Computed values

r2SCAN+D3(BJ) run on 3R-indium monoselenide finished: lattice parameter a = 4.023 Å, unit-cell parameter c = 25.31 Å, calculated density = 5.442 g/cm³, mean distance to the closest neighbouring atom = 2.645 Å, mean interlayer distance = 8.438 Å; vs measured: a = 4.005, c = 24.96 Å (rhombohedral, X-ray diffraction), density = 5.53 g/cm³ (rhombohedral)
DFT-r2SCAN run on Hf₅Ge₃ [P6₃/mcm, hexagonal], substitutional silver on the hafnium site (8-fold site), 1 in 20 finished: lattice parameter a = 7.934 Å, unit-cell parameter c = 5.528 Å, ⟨dNN⟩ (dopant site, 8-fold coordination) = 2.824 Å, volume change per atom = -0.152 %